Calculated properties

* trigonal TaWS2Se2 [P3m1], under uniaxial strain of -0.75% in the [11-20] direction: PBE+D3(BJ) mean transverse strain 0.131 %